First-principles data

formula & space group & method & remark & relative total energy (R-3m phase taken as zero) [meV/atom] \\
\hline
calcium disilicide & Fm-3m & MACE-MPA-0 (machine-learned potential) & - & 943.2 \\
simple cubic Bi & Pm-3m & rSCAN & doubtful: it includes the strain energy of another functional's geometry & 68.11 \\